Simulation summary

formula & case & method & remark & result \\
\hline
O/Si$_{0.5}$Ge$_{0.5}$(100)-p(2×2) (buckled dimers) at 6.5 O nm⁻², from the clean surface & surface unit cell of 1.23 nm² & r2SCAN+rVV10 & a rebuilt layer, which a real surface needn't reach; one random arrangement of the alloy & average Bader atomic charge before the modification, for lifted surface Ge bonded to 2 of the added O 0.02 e; mean net Bader charge after modification, lifted surface Ge atoms bonded to 2 added O atoms 1.35 e \\
*W(CH₃)Br₄ + *H → *WBr₄ + *CH₄ on W(110) & - & harmonic transition-state theory on RPBE//rev-vdW-DF2 & the barrier may be far too high, as the path may not begin at the reactant's lowest pose; the path's real top is probably higher; only an estimate, as no saddle converged & log10 of the forward rate constant in site⁻¹ s⁻¹ at 200 °C and unit coverages 4.6; log10 of the forward rate constant in site⁻¹ s⁻¹ at 300 °C and unit coverages 6.2; log10 of the forward rate constant in site⁻¹ s⁻¹ at 400 °C and unit coverages 7.3; log10 of the site-normalized backward rate constant in s⁻¹ at unit coverages, 300 °C 1.3 \\